Simulation summary

According to DFT (r2SCAN), Ni2PtSi [Fmmm, no. 69] has a theoretical band gap with spin-orbit coupling of 0.00 eV. According to hybrid DFT (HSE06), Ru2HfSi [P4/mmm, no. 123] has a theoretical band gap with spin-orbit coupling of 0.00 eV. According to r²SCAN+rVV10, Y2TeS [R3m, no. 160] has a theoretical band gap with spin-orbit coupling of 0.00 eV. At the DFT (r2SCAN) level, Np2AmO6 [P-3m1, no. 164] shows a theoretical band gap with spin-orbit coupling of 0.00 eV. According to DFT (r2SCAN), La2AuIn [P4/mmm, no. 123] has a theoretical band gap with spin-orbit coupling of 0.00 eV. According to DFT (r2SCAN), Ni2Pd2SnSi [P4mm, no. 99] has a theoretical band gap with spin-orbit coupling of 0.00 eV. According to DFT (r2SCAN), Ba2Pt3CuGe4 [P-4m2] has a theoretical band gap with spin-orbit coupling of 0.00 eV. At the DFT (r2SCAN) level, Pa2N2Po [I4/mmm, no. 139] shows a theoretical band gap with spin-orbit coupling of 0.00 eV.